| Compound | Space group | Case | Functional | Remark | Result |
|---|---|---|---|---|---|
| Pd(111) (clean surface) | - | surface Pd atom (bonded to 9 Pd, and to Cl of the adsorbate; level with the adsorbate-free surface's top heavy atom; one of 6 alike) beside reacted Cl2 (split into 2 × Cl (on Pd)), coverage 0.95 per nm² | PBEsol ΔSCF on r2SCAN+rVV10 geometries | other products may be lower | Pd 3d5/2 core-level binding energy (CLBE, Fermi-level reference, aligned to one measured peak) 335.01 eV; ΔBE(Pd 3d5/2) vs. the substrate peak -0.08 eV |
| diamond cubic Si | Fd-3m | Bi on Si's site next to Se on Si's site, net spin 0 μB at charge +1 and 1 μB at charge 0 | HISS | it has rearranged away from the named sites; such values missed their lab check | vertical emission energy for radiative electron capture at charge state +1 0.08 eV; vertical photoionisation energy for electron release from charge state 0 0.17 eV; vertical emission energy for radiative capture of a hole by the defect in charge state 0 1.24 eV; Franck-Condon photoionization energy for hole release from charge +1 1.33 eV |
| the reaction CH3C(CH2)NCHCHNC(CH3)CH3* → CH3C(CH3)NCHCHN* + CH3CCH2* on Al-terminated NiAl(100) | - | - | harmonic transition-state theory on optB88-vdW//rev-vdW-DF2 | the same calculation in rev-vdW-DF2 missed its lab check on barriers; the barrier may be too low, as DFT didn't follow the whole path | log10 k_fwd (s⁻¹) at 200 °C 6.5; log10 k_fwd (s⁻¹) at 300 °C 7.8; log10 k_fwd (s⁻¹) at 400 °C 8.7; log10 of the backward rate constant in site⁻¹ s⁻¹ at 300 °C and unit coverages 6.0 |
| cubic La2O3 | Ia-3, No. 206 | Ru interstitial (Ru_i) | DFT-r2SCAN | the spin is unsure; a lower state may be missing | m_loc(Ru), q = +5, PAW-sphere projection 1.94 μB; m_loc(Ru), q = +4, PAW-sphere projection 1.42 μB; m_loc(Ru), q = +3, PAW-sphere projection 0.83 μB; m_loc(Ru), q = +1, PAW-sphere projection 0.86 μB |
| CH2CCHCHCHCCH adsorbed on Rh(100) | - | - | rev-vdW-DF2 | - | adsorption zero-point energy difference, adsorbed minus free state 0 eV; net Bader charge of the adsorbate -0.68 e; change in work function due to adsorption of one adsorbate per 1.16 nm² -0.81 eV; highest harmonic vibrational frequency of the adsorbate 3031 cm^-1 |
| 4H-SiC | - | P-P pair (P_Si–P_C), 4H polytype, charge +1, spin 1/2, on the hexagonal site of C and the quasi-cubic site of Si, about Cs symmetry, nucleus: P with 3 Si at 2.15 to 2.17 Å and 1 P at 2.20 Å, part of the defect, 2.2 Å from the atom with the most spin | PBEsol on HSE06 geometries | this charge is never the stable one | spin-up minus spin-down electron count in the atom's Voronoi cell 0.074 electrons |
| Ge(111), with one H on each top Ge atom | - | etch step (*Ge)GeH3 + H2O(g) → *GeH + GeH3(OH)(g) (H2O breaking the last Ge-Ge back bond), 1.25 nm² cell | r2SCAN+rVV10 | not checked against measurements | energy of adsorption before reaction (negative = favourable) -0.14 eV; energy of reaction for infinitely separated reactants and products 0.50 eV; E(adsorbed products) − E(separated reactants) 0.27 eV; energy required to desorb the volatile reaction product 0.23 eV |
| TiC | Fm-3m, No. 225 | Sb dissolved, rich limits set by the pure elements or spontaneous vacancies, ignoring other compounds | DFT-r2SCAN | not checked against measurements | Ti-rich equilibrium activation enthalpy of interstitial diffusion, with its most stable site as the zero of energy 8.61 eV; C-rich equilibrium activation enthalpy of interstitial diffusion, with its most stable site as the zero of energy 9.41 eV |
| an extra Rh atom in amorphous HfAl2O5 | - | charge -1, Fermi level at mid-gap, mean over cells' lowest sites | PBEsol on r2SCAN geometries | not checked against measurements; a learned potential made the glass; the glass settled further in some cells | heat of solution relative to bulk Rh 3.44 eV; solution energy with a gas-phase Rh atom as reference -3.23 eV |
| an extra Co atom in amorphous HfAl2O5 | - | charge +1, mean over cells' lowest sites | DFT-r2SCAN | a learned potential made the glass | Bader charge of Co 0.85 e; total magnetic moment 2 μB |
| third transition state in the aqueous cleavage of the Si-H bond of SiH(CH3)2-H (a cluster model of hydrogen-rich SiC or SiCO) by F⁻ | - | 3 further explicit waters, etchant at 1 mol/L, associative path; at this point: H transfer | B3LYP-D4/C-PCM | - | r(Si–H_leaving) 5.002 Å; absolute value of the imaginary frequency 1341 cm^-1 |
| AlTi2C | P63/mmc, No. 194 | Mg diffusing by the vacancy mechanism, on Al's site, paired with a vacancy of Al | DFT-r2SCAN | - | magnetic moment of Mg in the lowest-energy state 0 μB; relaxation volume in the lowest-energy state 5.2 Å3; nearest magnesium-titanium separation in the lowest-energy state 2.93 Å; nearest magnesium-aluminum separation in the lowest-energy state 3.04 Å |
| amorphous gallium-zinc oxide (1:2 Ga:Zn) | - | O vacancy (charge +2) | DFT-r2SCAN | not checked against measurements; a learned potential made the glass; with the core hole its sign may differ; most sites include a lasting rearrangement of the glass | 1σ scatter of initial-state O 1s core-level binding-energy shifts over 31 sites, each averaged over the O within 4 Å of the defect, with respect to the same atoms in the defect-free structure 0.17 eV |
| B4C | Cm | interstitial Pd, in the growth that favours it most, with chemical potentials relative to the elements of -0.34 eV for Pd | r2SCAN with HSE06 band edges | a lower state may be missing; the defect may not keep this charge in a larger cell; an unsure finite-size correction; not checked against measurements | E_f(q = +3, E_F = E_VBM) 5.57 eV |
| bilayer of PtSSe (Se-Pt-S from the bottom) on H-MoTe2 sliding from AbA BaC to AbA CbA stacking | - | sites lettered from the bottom, anions in capitals, strained to a common lattice | rev-vdW-DF2 | not checked against measurements | unit-cell parameter 3.573 Å; electrostatic potential step change (top − bottom, in vacuum) -33.4 mV; switchable P_2D (half the absolute change in vertical dipole per area) 0.148 pC/m |
| single substitutional Sb impurity in the surface plane of Ru(10-11) | - | - | RPBE on rescaled rev-vdW-DF2 geometries | the same calculation in rev-vdW-DF2 missed its lab check on pure metals | substitutional impurity formation energy (μ_Sb set by gaseous SbH3 minus 3/2 H2, μ_Ru by bulk solid Ru) -2.88 eV; E_segr from a like site at 4.4 Å depth to this site (negative if exothermic) -2.78 eV |
| m-HfO2 | - | Ir-on-Hf substitution (Ir_Hf), charge -2, spin 1/2, about C1 symmetry | DFT-HSE06 | this charge is never the stable one | total spin population on the Hf atoms 0.00 electrons; total spin population on the Ir atoms 0.83 electrons; total spin population on the O atoms 0.17 electrons |
| interstitially incorporated Ir in amorphous Ta2O5 | - | charge -1, Fermi level at mid-gap, mean over cells' lowest sites | DFT-r2SCAN | not checked against measurements; a learned potential made the glass | heat of solution relative to bulk Ir 3.87 eV; solution energy with a gas-phase Ir atom as reference -3.23 eV |
| initially bare cubic TaN(100), then modified (N replaced by 3 Cl: 5.2 per nm²) | - | recoil ejection of Cl from the surface, kick along the outward normal to the Cl atom, which has 4 Cl-Ta bonds to the surface and is outermost, 0.77 nm² cell at 0 K | DFT-r2SCAN | not checked against measurements | E_removal (neutral Cl to infinite separation, unrelaxed) 4.78 eV |
| Sn on Ga's site with added H near the interface of amorphous Al2O3 on β-Ga2O3(-201) | - | 0.5 Å into the β-Ga2O3 from interface 1 | DFT-r2SCAN | one site in one model; includes a wider rearrangement of the stack; the same calculation in HSE06 missed its lab check | (+2/0) charge-state transition level above the valence-band edge of β-Ga2O3 2.39 eV |
| strontium-doped Hf0.5Zr0.5O2 in the polar Pca2_1 phase, Sr on 3.12% of cation sites with compensating V_O on 1.56% of O sites | - | (111) film at -2% biaxial strain, one quasi-random Zr16Hf15SrO63 cell, uniform polarization reversal with the polar and spacer layers swapping roles | DFT-PBEsol | the same calculation in r2SCAN+rVV10 missed its lab check; real films switch at far lower fields | forward intrinsic coercive field (maximum-slope estimate from the switching path) 8.6 MV/cm; intrinsic coercive field from max. dE/dP along the path, backward switching 4.8 MV/cm |
| gaseous RhCp2 | - | name: bis(cyclopentadienyl)rhodium | G0W0@ωB97X-D3(BJ)//ωB97X-D3(BJ) | not checked against measurements | ionization energy of occupied level 13, counted from the highest, degenerate levels grouped 13.6 eV; ionization energy of occupied level 14, counted from the highest, degenerate levels grouped 13.7 eV; ionization energy of occupied level 15, counted from the highest, degenerate levels grouped 13.9 eV; ionization energy of occupied level 16, counted from the highest, degenerate levels grouped 17.4 eV; ionization energy of occupied level 17, counted from the highest, degenerate levels grouped 17.8 eV; ionization energy of occupied level 18, counted from the highest, degenerate levels grouped 22.3 eV |
| interstitial O near the interface of amorphous ZrO2 on amorphous Al2O3 | - | 4.4 Å into the amorphous ZrO2 from interface 2, bonded to 2 O + 1 Zr at charge +2, bonded to 3 Zr at charge -2, Fermi level at the VBM of amorphous ZrO2, against O2 molecules | HISS | one site in one model; not checked against measurements | formation energy of the +2 charge state -1.85 eV; formation energy of the +1 charge state -1.08 eV; formation energy of the 0 charge state 0.78 eV; formation energy of the -1 charge state 3.27 eV |
| H at an interstitial site in amorphous Sn-Zn oxide (Sn:Zn = 1:1 at. ratio) | - | 155-atom sample no. 1, Fermi level at the conduction band minimum, against ½H2 | DD-PBE0 | a learned potential made the glass; the activation energy is too high, to judge by measurements on In-Ga-Zn oxides | combined formation (lowest) and long-range migration energy, E_f + E_b, in the +1 charge state 0.48 eV |